DFT results

Task: estimate the DFT-r2SCAN result for BeZn2Te3 (P3m1).
Answer: calculated lowest direct bandgap 2.283 eV

Q: What does DFT-HSE06 give for FrCs₃I₄ (Cmmm, orthorhombic)?
A: The calculated lowest direct bandgap is 4.771 eV.